Q: What does r2SCAN+rVV10 give for the etch step (*N)2(*NH)Si(SH) + HF(g) → (*N)2(*NH)SiF + H2S(g) (HF replacing SH) on β-Si₃N₄(0001) with NH₂ and NH coverages of 6.0 and 6.0 nm⁻² (simulation box with 1.50 nm² in-plane area) (remark: this method missed its lab check on barriers)?
A: The activation energy from the adsorbed state is 1.82 eV, the TS energy relative to isolated reactants is 1.31 eV and the reverse barrier from the adsorbed products is 2.54 eV.

Task: estimate the RPBE//r2SCAN+rVV10 result for the etch step (*O)2Si(CH3)2 + HF(g) → (*O)2SiF(CH3) + CH4(g) (HF replacing CH3) on amorphous SiO2 with 4.1 Si-CH3 per nm² (at the Si that starts bonded to O at 1.64, O at 1.65, C at 1.84 and C at 1.85 Å, whose 1.84 Å bond breaks, 1.45 nm² cell) (remark: r2SCAN+rVV10 missed its lab check on barriers; may include the release of crowding strain; one patch of a glass that a learned potential made; one site of one small amorphous model).
Answer: activation energy from the adsorbed state 2.00 eV, TS energy relative to isolated reactants 1.82 eV and reverse barrier from the adsorbed products 4.32 eV

Task: estimate the r2SCAN+rVV10 result for the reaction CHO2* → H* + CO2 at a full inhibitor layer of HCOOH (bound by HCOOH → CHO2* + ½ H2; 7.6 per nm²) on clean Ru(0001) surface (1.57 nm² of surface per supercell) (remark: this method missed its lab check on layers' densities and losses; a higher saddle may lie on the way).
Answer: activation energy barrier 0.95 eV

Q: What does rev-vdW-DF2//r2SCAN+rVV10 give for the reaction HfCl4 → HfCl3* + Cl* on amorphous Al₂O₃ surface bearing 7.2 OH groups per nm² (1.11 nm² of surface per supercell) (remark: r2SCAN+rVV10 missed its lab check on barriers; includes a surface proton's move; one patch of a glass that a learned potential made; other bonds change too; the slab has a lower form)?
A: The activation barrier from the adsorbed state is 0.12 eV.

Task: estimate the rev-vdW-DF2//r2SCAN+rVV10 result for the reaction Mo(PhEt)2 → Mo(PhEt)* + PhEt* (Mo(PhEt)2 = bis(ethylbenzene)molybdenum) at a full inhibitor layer of 3-hexyne (bound by hexyne → C6H9* + ½ H2; 2.8 per nm²), less one molecule per cell, on clean TiN(100) surface (1.78 nm² of surface per supercell) (remark: not checked against measurements; from a constrained structure, not a true saddle; the inhibitors move aside, over an unknown barrier).
Answer: activation barrier from the adsorbed state 1.82 eV

Q: What does r2SCAN+rVV10 give for the reaction H* + H* → H2(g) (recombinative desorption; both atoms leave one Si atom) with both atoms from the first of two neighbouring top atoms that aren't dimerised (SiH-H and SiH-H) on Si(001)-2x1:H (slab model with a 2.36 nm² lateral cell) (remark: this method missed its lab check on barriers)?
A: The reaction barrier is 1.96 eV and the reverse barrier from the adsorbed products is 0.03 eV.

Task: estimate the RPBE//r2SCAN+rVV10 result for the etch step (*Ge)3GeH + HF(g) + HF(g) → (*Ge)3GeF + HF(g) + H2(g) (HF replacing H, with a second HF as the proton's relay) on hydrogen-terminated germanium (111) with one Ge-H bond per top-layer atom (simulation box with 1.25 nm² in-plane area) (remark: r2SCAN+rVV10 missed its lab check on barriers).
Answer: activation energy from the adsorbed state 1.27 eV, TS energy relative to isolated reactants 1.16 eV and reverse barrier from the adsorbed products 1.70 eV

Task: estimate the r2SCAN on r2SCAN+rVV10 geometries result for the reaction Si-CH3 + HCl → Si-Cl + CH4 of one molecule with one Si-CH3 bond in methyl-terminated OSG (SiCOH) with Me/Si ≈ 0.67 (Si₂₇C₁₈O₄₅H₅₄ cell) (for the bond with the lowest-lying transition state identified) (remark: barely checked against measurements; the glass is a bond-switching model; probably about 0.2 eV too low, to judge by coupled cluster on molecules).
Answer: activation energy relative to the molecule's lowest-energy state next to the bond 1.65 eV

Task: estimate the r2SCAN+rVV10 result for the reaction Si-O + HCl → Si-Cl + H-O of one molecule with one Si-O bond in amorphous SiO₂ network averaging 1/6 OH group per Si atom (model stoichiometry Si₃₆O₇₅H₆) (for the bond with the lowest-lying transition state identified) (remark: barely checked against measurements; the glass is a bond-switching model; probably about 0.2 eV too low, to judge by coupled cluster on molecules; a higher saddle may lie on the way).
Answer: activation energy relative to the molecule's lowest-energy state next to the bond 1.06 eV

Task: estimate the PBE0-D3(BJ) on r2SCAN+rVV10 geometries result for the reaction Ge-O + H2O → Ge-OH + H-O of one molecule with one Ge-O bond in amorphous GeO2 (mean over 3 typical bonds) (remark: barely checked against measurements; a learned potential made the glass; probably about 0.2 eV too low, to judge by coupled cluster on molecules; at some sites the attacked bond doesn't fully break; at some sites it includes the molecule's move from another atom, where it may react more easily).
Answer: activation energy relative to the molecule's lowest-energy state next to the bond 1.45 eV

Q: What does rev-vdW-DF2//r2SCAN+rVV10 give for the reaction Cl* + SiMe3* → SiMe3Cl (ligand's removal by a reducing agent's fragment; following SiMe3Cl → SiMe3* + Cl*; the grafted Si is bonded to three Co of the surface) on Co(0001) clean surface (slab model with a 0.84 nm² lateral cell) (remark: not checked against measurements)?
A: The reaction barrier is 1.44 eV, the reverse barrier from the adsorbed products is 0.63 eV and the energetic span δE, max(Ej − Ei) with state j after state i, desorption included is 1.44 eV.

Q: What does optB88-vdW//r2SCAN+rVV10 give for the reaction BuPO3H2 → PC4H11O2* + O* (BuPO3H2 = butylphosphonic acid) on bare Mo(110) (1.12 nm² cell) (remark: r2SCAN+rVV10 missed its lab check on barriers)?
A: The activation barrier from the adsorbed state is 0.75 eV and the ETS relative to the separated reactants is -1.09 eV.

Q: What does rev-vdW-DF2//r2SCAN+rVV10 give for the reaction O-H* + Hf(MeCp)2Me(OMe) → O-Hf(MeCp)2(OMe)* + CH4 (Hf(MeCp)2Me(OMe) = methoxo(methyl)bis(methylcyclopentadienyl)hafnium) on amorphous MoO3 with 4.1 OH per nm² (a model of molybdenum's native oxide) (1.46 nm² cell) (remark: r2SCAN+rVV10 missed its lab check on barriers; a lower, reacted state exists; an electron probably moves on adsorption; from a constrained structure, not a true saddle; one patch of a glass that a learned potential made)?
A: The activation barrier from the adsorbed state is 0.74 eV.

Task: estimate the HSE06-D3(BJ)//r2SCAN+rVV10 result for the etch step (*Ge)(*GeH)(*Si)SiF + HF(g) → (*Ge)(*GeH)SiF2 + *SiH (HF breaking the Si-Si back bond) on hydrogen-passivated Si₀.₅Ge₀.₅(100)-2×1 surface with a single H bonded to every dimer atom (scission of the 2.36 Å bond at the Si center initially coordinated by one F (1.61 Å), one Si (2.36 Å) and two Ge (2.40, 2.46 Å), 1.22 nm² cell) (remark: r2SCAN+rVV10 missed its lab check on barriers; one random arrangement of the alloy).
Answer: activation energy from the adsorbed state 1.73 eV, TS energy relative to isolated reactants 1.40 eV and Ea,rev 2.16 eV

Task: estimate the rev-vdW-DF2//r2SCAN+rVV10 result for the etch step *AlCl + *Cl → AlCl2(g) (the Al is an adatom, and takes Cl from the terrace) on RuAl(110) with 4.0 Cl per square nanometre adsorbed on its terrace (periodic surface cell, 1.00 nm² in area) (remark: not checked against measurements; its electronic state is in doubt; r2SCAN+rVV10's magnetism here may be an artefact).
Answer: activation energy Ea 0.32 eV and reverse barrier from the adsorbed products 0.14 eV

Q: What does r2SCAN+rVV10 give for the ligand transfer F* + SiCl2(CH3)2 → Cl* + SiFCl(CH3)2, which hands Cl to a top Al atom (originally bonded to 5 F) on amorphous AlF₃ (a-AlF₃) (periodic surface cell, 1.39 nm² in area) (remark: this method missed its lab check on barriers; a higher saddle may lie on the way; one site of one small amorphous model; the barrier may be largely the molecule's release from another site)?
A: The activation energy from the adsorbed state is 1.36 eV, the transition state energy with respect to the separated reactants is 0.24 eV and the reverse barrier from the adsorbed products is 0.80 eV.

Task: estimate the HSE06-D3(BJ)//r2SCAN+rVV10 result for the reaction MoCl5 → MoCl4* + Cl* (with one of the surface's O pulled off it and onto the Mo) on amorphous TiO₂ surface bearing 4.1 OH groups per nm² (1.46 nm² of surface per supercell) (remark: r2SCAN+rVV10 missed its lab check on barriers; a higher saddle may lie on the way; includes a surface proton's move; one patch of a glass that a learned potential made; other bonds change too).
Answer: activation barrier from the adsorbed state 0.05 eV

Task: estimate the r2SCAN+rVV10 result for the etch step NF3(g) → 3 F (each on 1 Ga) + N (on 1 N), which frees N2 (NF3 breaking its N-F bond) on bare GaN(10-10) (0.99 nm² cell) (remark: not checked against measurements).
Answer: activation energy from the adsorbed state 0.10 eV, TS energy relative to isolated reactants -0.32 eV, Ea,rev 7.85 eV and overall activation barrier ΔE‡ (largest uphill difference between any state and a subsequent one) 0.10 eV

Q: What does r2SCAN+rVV10 give for the reaction ZrCp(NMe2)3 → C11H22N3Zr* + H* (by C-H scission; ZrCp(NMe2)3 = (cyclopentadienyl)tris(dimethylamido)zirconium) at a full inhibitor layer of aniline (bound by aniline → C6H6N* + ½ H2; 2.0 per nm²) on clean W(110) surface (1.48 nm² of surface per supercell) (remark: not checked against measurements; its electronic state is in doubt)?
A: The activation barrier from the adsorbed state is 0.58 eV.

Task: estimate the RPBE//r2SCAN+rVV10 result for the reaction H* + H* → H2(g) (recombinative desorption) at an atom of a step's edge and the lower terrace's nearest (C-H and Si-H) on vicinal 4H-SiC(0001) surface with bilayer steps and H termination (slab model with a 2.62 nm² lateral cell) (remark: r2SCAN+rVV10 missed its lab check on barriers).
Answer: reaction barrier 3.69 eV and reverse barrier from the adsorbed products 0.35 eV

Task: estimate the rev-vdW-DF2//r2SCAN+rVV10 result for the reaction HCOOH → CHO2* + H* (by C-H scission) on clean Cu(111) surface (0.88 nm² of surface per supercell) (remark: r2SCAN+rVV10 missed its lab check on barriers).
Answer: activation barrier from the adsorbed state 1.20 eV and ETS relative to the separated reactants 0.80 eV

Q: What does HSE06-D3(BJ)//r2SCAN+rVV10 give for the reaction C6H5S* + H* → PhSH at a full inhibitor layer of benzenethiol (bound by PhSH + OH* → C6H5S* + H2O; 4.2 per nm²) on amorphous HfO2 with 6.7 OH per nm² (1.19 nm² cell) (remark: r2SCAN+rVV10 missed its lab check on layers' densities and losses; one patch of a glass that a learned potential made)?
A: The activation energy barrier is 0.64 eV, the ΔE_rxn (adsorbed products) is 0.32 eV, the reaction energy to the separated products is 1.68 eV and the product desorption energy is 1.36 eV.

Task: estimate the r2SCAN+rVV10 result for the ligand transfer Cl* + HCOOH → HCOO* + HCl, which hands HCOO to a top Cu atom (originally bonded to 4 Cl) on CuCl₂ surface with (001) orientation (periodic surface cell, 1.67 nm² in area) (remark: this method missed its lab check on barriers; a lower magnetic state may exist; the saddle may be that of another motion).
Answer: activation energy from the adsorbed state 2.03 eV, transition state energy with respect to the separated reactants 1.80 eV, reverse barrier from the adsorbed products 1.34 eV and highest overall barrier between any state and a later state, with the desorption step counted 2.03 eV

Task: estimate the r2SCAN+rVV10 result for the reaction C6H6N* + H2 → aniline + H* at a full inhibitor layer of aniline (bound by aniline + OH* → C6H6N* + H2O; 2.3 per nm²) on hydroxylated monoclinic ZrO2(-111), with 4.5 bridging OH per nm² (1.33 nm² cell) (remark: this method missed its lab check on layers' densities and losses).
Answer: activation barrier from the adsorbed state 0.84 eV, ETS relative to the separated reactants 0.76 eV, reaction energy before product desorption, relative to the separated reactants 0.54 eV, reaction energy between isolated reactants and isolated products 1.78 eV and product desorption energy 1.25 eV

Task: estimate the optB88-vdW//r2SCAN+rVV10 result for the reaction Ru(tmm)(CO)3 → Ru(tmm)(CO)2* + CO (Ru(tmm)(CO)3 = tricarbonyl(trimethylenemethane)ruthenium) on amorphous WO3 with 4.1 OH per nm² (a model of tungsten's native oxide) (1.46 nm² cell) (remark: r2SCAN+rVV10 missed its lab check on barriers; one patch of a glass that a learned potential made).
Answer: activation barrier from the adsorbed state 1.58 eV and ETS relative to the separated reactants 0.74 eV

Q: What does optB88-vdW//r2SCAN+rVV10 give for the reaction Ru(EtCp)* + H2 → RuH(EtCp)* + H* (with that H on an atom that held the fragment) on amorphous Ta₂O₅ at a coverage of 4.7 OH/nm² after conversion of one O-H* site to O-Ru(EtCp)* by Ru(EtCp)₂ with release of EtCpH (1.27 nm² of surface per supercell) (remark: not checked against measurements; one patch of a glass that a learned potential made; the adsorbed molecule has a nearly broken bond; the slab has a lower form)?
A: The activation barrier from the adsorbed state is 1.23 eV.

Q: What does r2SCAN+rVV10 give for the etch step *ReO + *O → ReO2(g) (the Re is an adatom, and takes O from the terrace) on Re(0001) with 1.0 O per nm² on its terrace (1.05 nm² cell) (remark: not checked against measurements)?
A: The activation energy Ea is 0.71 eV and the reverse barrier from the adsorbed products is 0.35 eV.

Q: What does ωB97M-V//r2SCAN+rVV10 give for the reaction O-H* + Zr(NMe2)4 → O-Zr(NMe2)3* + HNMe2 (first ligand exchange) on hydroxylated β-Ga₂O₃(010) with a terminal-OH coverage of 5.8 per nm² and a bridging-OH coverage of 5.8 per nm² (slab model with a 1.37 nm² lateral cell) (remark: r2SCAN+rVV10 missed its lab check on barriers; a barrierless path may exist; other bonds change too)?
A: The ΔE‡ (from the start of the path) is 0.19 eV, the ETS relative to separated reactants is -1.83 eV, the reverse barrier from the adsorbed products is 0.99 eV and the energetic span δE, max(Ej − Ei) with state j after state i, desorption included is 1.00 eV.